Simulation summary

Compound; Symmetry; System; Theory; Remark; Result
non-crystalline In–Ga–Zn oxide with [In]:[Ga]:[Zn] = 4:2:3; -; "O atom (bonded to 3 In and 1 Zn; 3.91 Å from the defect) at interstitial H (charge -1; as a hydroxyl; nearest metals In at 2.6 Å, In at 2.7 Å, In at 2.8 Å, In at 2.8 Å and Zn at 3.1 Å)"; r²SCAN; "not checked against measurements; a learned potential made the glass; it may ionize in a larger cell; metals trap two of the electrons, and in HSE06 such forms are almost never as stable as charge +1; includes a lasting rearrangement of the glass; without the cell's charged background, about 0.2 eV higher per unit of positive charge; with the core hole its sign may differ"; "initial-state ΔBE(O 1s) vs. the O mean in the defect-free film 0.60 eV; O 1s binding energy shift without final-state effects, relative to the same atom in the absence of the defect -0.12 eV"
AlN (wurtzite), Ca content 16.7% and Ge content 16.7% of cation sites; -; unstressed single-domain crystal, disorder represented by a single Al32Ca8Ge8N48 quasirandom cell; HSE; not checked against measurements; "second-order elastic constant C11 305 GPa; second-order elastic constant C12 125 GPa; second-order elastic constant C13 101 GPa; second-order elastic constant C33 292 GPa; second-order elastic constant C44 89 GPa"
Cs2Cu5Se4; Cmcm; at the r2SCAN equilibrium geometry, lattice constants ordered a < c < b; r2SCAN+SOC; -; "specific Sharvin conductance, (001) plane 0.0541 ×10¹⁵ S/m²; specific Sharvin conductance, (100) plane 0.269 ×10¹⁵ S/m²; specific Sharvin conductance, (010) plane 0.0257 ×10¹⁵ S/m²; specific Sharvin conductance, (110) plane 0.263 ×10¹⁵ S/m²; specific Sharvin conductance, (101) plane 0.259 ×10¹⁵ S/m²; specific Sharvin conductance, (011) plane 0.0486 ×10¹⁵ S/m²"
gaseous [GaBr3]2; -; name: gallium tribromide dimer; ωB97M-V//ωB97X-D3(BJ); -; "Br 4p AO contribution to the excess-electron MO (rearranged anion) 57 %; Ga 4p AO contribution to the excess-electron MO (rearranged anion) 20 %; Ga 4s AO contribution to the excess-electron MO (rearranged anion) 13 %; excess-electron orbital weight outside the occupied shells of the isolated atoms (rearranged anion) 9 %; square root of the mean-square radius of the rearranged anion's excess-electron orbital 2.6 Å"
one Cl atom replacing one O atom in amorphous In-Ga-Zn oxide (In:Ga:Zn atomic ratio 2:3:1); -; O site originally coordinated by two Ga (1.88, 2.02 Å), one Zn (2.12 Å) and one In (2.22 Å); HSE06 (relaxed in HSE06); "a learned potential made the glass; not checked against measurements; one site in one model"; "V_O filling energy per ½Cl2 (charge 0 vacant, +1 occupied, ε_F at the CBM, negative if energy is released) -1.40 eV; V_O filling energy per ½Cl2 (charge +2 vacant, +1 occupied, ε_F at the CBM, negative if energy is released) -1.08 eV"
a (110) superlattice of rutile TiO2 and GeO2; -; 1 and 1 cation planes in turn, stress-free, space group Pmm2, the ideal rutile cell's axes a ≤ b; GGA-PBEsol; "not checked against measurements; functionals disagree on whether it's polar; the cell is polar, so this may be a frozen ferroelectric's response; undoped rutile TiO2 comes out much too soft"; polarization estimated from nominal ionic charges 3.9 μC/cm²
reaction MoCpCl2* → MoCpCl* + Cl* on Mo(110); -; -; RPBE//rev-vdW-DF2; this method puts whole depositions too far uphill; energy change of the surface reaction, each species adsorbed on its own -0.52 eV
amorphous SiO2 with 4.1 OH per nm²; -; "reaction O-H* + Hf(MeCp)2Me(OMe) → O-Hf(MeCp)2(OMe)* + CH4 (Hf(MeCp)2Me(OMe) = methoxo(methyl)bis(methylcyclopentadienyl)hafnium) at a full inhibitor layer of (dimethylamino)trimethylsilane (bound by SiMe3(NMe2) + H* → SiC3H9* + C2H7N; 2.8 per nm²), less one molecule per cell,, 1.45 nm² cell, gas at 10 Pa"; transition-state theory on r2SCAN+rVV10; "not checked against measurements; one patch of a glass that a learned potential made; the slab has a lower form; with estimated vibrations"; "log10 of the prefactor of the reaction from the adsorbed state in s⁻¹ at 250 °C 11.2; log k (base 10, k in s⁻¹) for the surface reaction from the adsorbed state at 250 °C -0.6"
two-atom system of uncharged Se and Xe in free space; -; lowest-energy state found, with respect to the isolated atoms; scalar-relativistic Hartree-Fock; not checked against measurements; "interatomic potential at 0.3 Å 10750.3 eV; interatomic potential at 0.35 Å 7331.4 eV; interatomic potential at 0.4 Å 5104.1 eV; interatomic potential at 0.45 Å 3605.4 eV; interatomic potential at 0.5 Å 2635.2 eV; interatomic potential at 0.6 Å 1515.5 eV"
amorphous InGaZnO4 cooled from the melt at 270 K/ps; -; O atom (bonded to 1 In, 1 Ga and 1 Zn at 1.80 to 2.13 Å), sample 6, generated by quenching, no defect introduced; r2SCAN with semicore states; "such values missed their lab check; a learned potential made the glass"; NQCC C_Q for ¹⁷O 4.36 MHz
crystalline germanium (Fd-3m) with 6.8×10²⁰ cm⁻³ of tellurium impurities occupying 1.56% of the lattice sites; -; periodic neutral impurities, r2SCAN lattice of the undoped host, spin-orbit coupling neglected, conduction band minimum taken at the L point; HSE06 on r2SCAN geometries; "not checked against measurements; the sampled k-points may miss some valleys"; E_F − E_CBM of the pure host at equal electron concentration with a homogeneous compensating background charge 0.533 eV
monoclinic hafnium dioxide; -; Ti interstitial (Ti_i), total spin moment of 1 μB in the +1 charge state and 0 μB in the 0 charge state; DD-r2SCAN; the spin is unsure; "(+/0) CTL above the VBM 5.58 eV; (+/0) CTL below the CBM 1.00 eV"
sinoite (disilicon dinitride oxide); -; B substituting for Si (B_Si), charge +1, spin 1, about C1 symmetry, nucleus: O with 1 B at 1.42 Å and 1 Si at 1.64 Å, 2.49 Å from the atom with the most spin; HSE; -; p-orbital spin population in the atom's PAW sphere 0.072 electrons
tungsten disilicide; I4/mmm; C11b, [100](011) shear, all other σ_ij = 0; r²SCAN; past the first instability in r2SCAN; "normal strain ε_n across the shear plane at γ = 17.5% 3.2 %; normal strain ε_n across the shear plane at γ = 19.2% 3.9 %; normal strain ε_n across the shear plane at γ = 21% 4.6 %"
W_1 on Ag(111); -; -; transition-state theory on r2SCAN+rVV10; "this method missed its lab check on barriers; only a scale, as the barrier is under 3 kT"; "jump rate per path along the easiest diffusion direction at 25 °C 2.5e+11 s⁻¹; jump rate per path along the easiest diffusion direction at 100 °C 3.3e+11 s⁻¹; jump rate per path along the easiest diffusion direction at 250 °C 4.6e+11 s⁻¹; jump rate per path along the easiest diffusion direction at 400 °C 5.6e+11 s⁻¹"
NiCl2(10-14) facet; -; reaction Ni* + 2 Cl* + TMEDA(g) → Ni vacancy + NiCl2(TMEDA)(g) (TMEDA = tetramethylethylenediamine) at a top Ni atom (originally bonded to 5 Cl), simulation cell with a 1.44 nm² cross-section parallel to the surface; r2SCAN+rVV10; not checked against measurements; overall reaction energy per atom removed 0.93 eV
La2CCl; R-3m; -; PBEsol + Boltzmann transport with electron-phonon scattering; "the same calculation in r2SCAN missed its lab check on Hall coefficients for a constant mean free path; so anisotropic that a polycrystal's value can lie far from the mean"; "low-field Hall coefficient R_0 for H ∥ a at T = 295 K -4.35 ×10⁻¹⁰ m³/C; low-field ordinary R_H (295 K, H ∥ c) -4.24 ×10⁻¹⁰ m³/C; 295 K ordinary Hall coeff. (low field, avg. over directions, − for electrons, + for holes) -4.32 ×10⁻¹⁰ m³/C; lattice-scattering-limited Hall mobility at 295 K based on averages over directions 12 cm²/Vs"
one Sb atom on free-standing monolayer 1H-MoSe2 with one Mo vacancy; -; -; rev-vdW-DF2 on r2SCAN+rVV10 geometries; "the same calculation in r2SCAN+rVV10 missed its lab check; the top is a crossing of two electronic states"; "relative energy of the permeation transition state (reference: isolated atom) -1.76 eV; energy at the top of the pass-through path measured from the adatom state on the pristine monolayer -1.41 eV"
HF adsorbed on H-terminated diamond(111) (one H per surface C); -; intact molecule, surface coverage 1.14 nm^-2; RPA@PBEsol//r2SCAN+rVV10; not checked against measurements; adsorbate binding energy E_b (more negative = stronger binding) -0.03 eV
CaSi2; R-3m; jump of one host Si atom into a neighboring Si vacancy, 3.87 Å jump with fractional vector 0, 1, 0, from the 6c Si site whose nearest neighbor is Si at 2.38 Å to an equivalent one; LAK + a wind-force scattering model; "the same calculation in r2SCAN missed its lab check; may be far off, as the crystal has few carriers; may depend on the cell's size; the calculated sign isn't robust"; electron-wind coefficient K = Z*_wind ρ for current along the jump (negative for a push along the electron flow) -290 uOhm cm
bare W(110) surface; -; "reaction Al(iBu)3 → C12H26Al* + H* (by C-H scission; Al(iBu)3 = triisobutylaluminium), cell footprint 1.48 nm²"; RPBE//r2SCAN+rVV10; r2SCAN+rVV10 missed its lab check on barriers; "activation energy from the adsorbed state 0.50 eV; ΔE_TS (vs. separated reactants) 0.49 eV"
elementary step Al(C2H5)Cl* → Al(C2H5)* + Cl* at the Al/Sc-terminated (111) surface of Al3Sc; -; -; RPBE//rev-vdW-DF2; this method puts whole depositions too far uphill; energy change of the surface reaction, each species adsorbed on its own 0.06 eV
non-crystalline In–Ga–Zn oxide with [In]:[Ga]:[Zn] = 1:3:2; -; "In atom (neighbours O at 2.11, 2.15, 2.19, 2.20, 2.24 and 2.28 Å; nearest metal Ga at 3.01 Å), sample 5, generated by quenching, no defect introduced"; r²SCAN; "not checked against measurements; a learned potential made the glass"; initial-state ΔBE(In 1s) vs. the In mean in the defect-free film 0.05 eV
adlayer of Me-amd on Al-terminated RuAl(100); -; 1.61 nm² cell, Me-amd: N,N'-dimethylacetamidinate; RPBE//rev-vdW-DF2; "not checked against measurements; at best metastable in rev-vdW-DF2; a forced packing, past saturation"; average formation energy per adsorbate at a coverage of 5.0 nm⁻², relative to gas-phase CH4, NH3 and H2 6.21 eV
amorphous In2O3; -; O atom (neighbours In at 2.11 Å (which has 5 O), In at 2.11 Å (5 O), In at 2.15 Å (5 O), In at 2.30 Å (5 O)), defect-free, quenched sample 3, 1 eV broadening, energy scale calibrated to ZnO's measured peak; r2SCAN with half a core hole; "such values missed their lab check; a learned potential made the glass"; "X-ray absorption onset E_onset at the O K edge (0.25 Mb criterion) 531.81 eV; O K-edge absorption centroid position in the 528–548 eV window 538.49 eV; 1st peak energy in O K-XANES (of 3 peaks) 533.8 eV; E_peak (O K-edge XAS, 2nd of 3 peaks) 539.2 eV; hν at O K-edge XAS peak 3 of 3 544.6 eV"
bare Ru(0001) surface; -; "reaction C6H13S* + H2O → HexSH + OH* at a full inhibitor layer of hexanethiol (bound by HexSH → C6H13S* + ½ H2; 5.7 per nm²), cell footprint 1.57 nm²"; r2SCAN+rVV10; this method missed its lab check on layers' densities and losses; "ΔE, separated reactants → adsorbed products 0.82 eV; ΔE_r for non-interacting reactants going to non-interacting products 2.58 eV; overall reaction energy, separated reactants to separated products (annealed surface) 2.25 eV; energy of desorption of the volatile product 1.76 eV"
transition state of the gas-phase reaction Ru(EtCp)2 + Si(OH)(NH2)3 → Ru(OSi(NH2)3)(EtCp) + EtCpH; -; "singlet path; second reactant: a molecular model of a silanol on nitride; surface modeled: silicon nitride; EtCpH: 1-ethylcyclopentadiene"; ωB97X-D3(BJ); another of the model's groups binds in the highest saddle, which may lie too low; "forming H–C bond length 1.41 Å; forming-bond H-C Mayer BO 0.49"
one Li atom on free-standing pristine monolayer 1T-PtSe2; -; where it lands; r2SCAN+rVV10; the spin state depends on the k-mesh; "Hirshfeld-partitioned spin magnetization on Li 0.04 Bohr magnetons; total magnetic moment 1 Bohr magnetons"
Ge DB (Ge_2Si back-bonded) near SiO2/relaxed Si0.25Ge0.75(001); -; 0.5 Å into the Si0.25Ge0.75 from interface 2, total charge 0, reaction: Ge• + H2 → Ge-H + H; r²SCAN; "one path at one site in one model; the released atom ends up bonded, not free; the same calculation in HSE06 missed its lab check"; "ΔE_TS vs. DB⁰ + H2(g) 0.92 eV; energy of the reaction-path end point relative to the neutral dangling bond and H2 at infinite separation 0.00 eV; ΔE(∞), reactants and products each at infinite separation 1.37 eV"
perovskite PbTiO3; -; stress-free, space group P4mm; GGA-PBEsol; "not checked against measurements; functionals give different forms of the perovskite cell"; "lowest Γ-point optical phonon frequency (20-atom cell, no LO-TO splitting) 51 1/cm; highest Γ-point optical phonon frequency (20-atom cell, without LO-TO splitting) 833 1/cm"
rock salt ZnO with Be on 8.33% of the cation sites; -; stress-free, one quasi-random Zn44Be4O48 cell; DFT-LDA; the same calculation in r2SCAN+rVV10 missed its lab check; energy referenced to the wurtzite polymorph 279.0 meV per formula unit
mono-F-terminated Si(100)-(2×1) (one F bonded to each dimer atom); -; "etch step (*Ge)2(*SiF)SiF + HF(g) → (*Ge)2SiF2 + *SiHF (HF breaking the Si-Si dimer bond; Ge in place of two of the site's Si neighbours), simulation cell with a 1.18 nm² cross-section parallel to the surface"; r2SCAN+rVV10; not checked against measurements; "adsorption energy of the reactant in the initial state, negative when bound -0.35 eV; reaction energy from the separated reactants to the product -1.70 eV"